Simulation summary

AgCoF₆Fr₂ (#71) by r2SCAN+U => average Bader charge of Fr 0.94 e, average Bader charge of Ag 0.82 e, average Bader charge of Co 1.95 e, average Bader charge of F -0.78 e
Mn2Pd3Cu2 (C2/m) by r2SCAN meta-GGA => average Bader charge of Mn 0.84 e, average Bader charge of Pd -0.58 e, average Bader charge of Cu 0.03 e
TlZnRhF6 (Imma) by r2SCAN meta-GGA => average Bader charge of Tl 0.91 e, average Bader charge of Zn 1.54 e, average Bader charge of Rh 1.68 e, average Bader charge of F -0.69 e
Au₃Mn (#123) by r2SCAN meta-GGA => average Bader charge of Mn 1.07 e, average Bader charge of Au -0.36 e
GePtSb (#14) by r2SCAN meta-GGA => average Bader charge of Pt -0.86 e, average Bader charge of Ge 0.42 e, average Bader charge of Sb 0.44 e
C₁₄H₁₇BrCl₂N₂S (#2) by r2SCAN+rVV10 => average Bader charge of C 0.10 e, average Bader charge of H 0.12 e, average Bader charge of N -1.32 e, average Bader charge of S 0.37 e, average Bader charge of Br -0.75 e, average Bader charge of Cl -0.25 e
NaTe₃ (#165) by r2SCAN+rVV10 => average Bader charge of Na 0.84 e, average Bader charge of Te -0.28 e
YZn3Ga2 (C2/m) by r2SCAN meta-GGA => average Bader charge of Y 1.64 e, average Bader charge of Zn -0.11 e, average Bader charge of Ga -0.65 e
C₂Ta₃ (#167) by r2SCAN meta-GGA => average Bader charge of Ta 1.36 e, average Bader charge of C -2.04 e
Zn2SnGeAs4 (I-4) by r2SCAN meta-GGA => average Bader charge of Zn 0.58 e, average Bader charge of Sn 0.82 e, average Bader charge of Ge 0.53 e, average Bader charge of As -0.63 e
NaIn(PO4)F (C2/c) by r2SCAN meta-GGA => average Bader charge of Na 0.90 e, average Bader charge of In 2.15 e, average Bader charge of P 3.88 e, average Bader charge of O -1.54 e, average Bader charge of F -0.78 e
K2BaPuBr8 (P2/m) by r2SCAN+U => average Bader charge of K 0.86 e, average Bader charge of Ba 1.60 e, average Bader charge of Pu 2.13 e, average Bader charge of Br -0.68 e